Compound; Symmetry; Theory; Remark; Energy of mixing from Cu and Al in the Fm-3m structure [meV/atom]
AlCu; P4/mmm; WC; doubtful: it includes the strain energy of another functional's geometry; -177.9